{"compound": "Si dangling bond (backed by three O) with added H near the interface of nitrided SiO2 on Si(110)", "system": "6.1 Å into the amorphous SiO2 from interface 1", "method": "HSE06", "remark": "one site in one model; shallow levels aren't counted; a lower structure may be missing", "stable charge across the gap of Si [e]": 0.00}
{"compound": "tellurantimony (antimony telluride)", "system": "germanium incorporated on the tellurium sublattice, on the 6c site with 3 Sb neighbours at a mean 3.00 Å, with the pure elements as reservoirs", "method": "r2SCAN+rVV10 with HSE06 band edges", "remark": "an unsure finite-size correction; not checked against measurements", "formation energy with Fermi level in mid gap [eV]": 0.91, "most stable charge with Fermi level in mid gap [e]": -2}
{"compound": "amorphous SiO2 with 4.1 OH per nm²", "system": "reaction [C2H3O2]* + Ru(dmpd)2 → dmpd* + [C2H3O2]Ru(dmpd) (Ru(dmpd)2 = bis(2,4-dimethylpentadienyl)ruthenium) at a full inhibitor layer of acetic acid (bound by AcOH + OH* → C2H3O2* + H2O; 3.4 per nm²), 1.45 nm² cell", "method": "rev-vdW-DF2//r2SCAN+rVV10", "remark": "not checked against measurements; one patch of a glass that a learned potential made; the slab has a lower form", "reaction energy (from the separated reactants to the separated products) [eV]": 1.70}
{"compound": "Si-Si scission by H2O(l) (Si model cluster: Si(SiH₃)₂(OH)-SiH₃)", "system": "4 further explicit waters, in pure water, associative path", "method": "PBE0-D3(BJ)/SMD//B3LYP-D4", "remark": "this method missed its lab check", "Gibbs energy barrier at 25 °C (largest rise from the reactants or any minimum reached first) [kJ/mol]": 101.7, "log10 of the Eyring rate per bond in s⁻¹ (25 °C, in pure water)": -5.0}
{"compound": "H₂O adsorption on fluorinated bixbyite Y₂O₃(111), bridging F coverage 3.1 nm⁻²", "system": "coverage 0.52 per nm², intact", "method": "RPA@PBEsol//r2SCAN+rVV10", "remark": "not checked against measurements", "adsorption energy (negative if bound) [eV]": -1.00}
{"compound": "CHF₃ on Ru(0001) precovered with 0.25 ML O in hcp sites, (2×2) cell", "system": "coverage 0.99 per nm², intact", "method": "vdW-DF2", "remark": "not checked against measurements", "adsorption energy (negative if bound) [eV]": -0.29}
{"compound": "gas-phase reaction MgI2 → MgI + I", "method": "a collision-limit estimate on ωB97M-V//PBE0-D3(BJ)", "remark": "not checked against measurements", "log10 of an upper bound on the high-pressure rate constant in s⁻¹ (200 °C)": -19.0, "log10 of an upper bound on the high-pressure rate constant in s⁻¹ (300 °C)": -12.8, "log10 of an upper bound on the high-pressure rate constant in s⁻¹ (400 °C)": -8.4}
{"compound": "polar o-Hf₀.₅Zr₀.₅O₂ with 3.12% of the cations replaced by Mg and 1.56% of the O sites left vacant as compensation", "system": "(001) film at 0% biaxial strain, one quasi-random Zr16Hf15MgO63 cell, single domain, axis 1 the long one and 3 along the polarization as counted from fluorite", "method": "r2SCAN", "remark": "not checked against measurements", "piezoelectric constant d33,f of a clamped film (along its normal) [pm/V]": -3.11}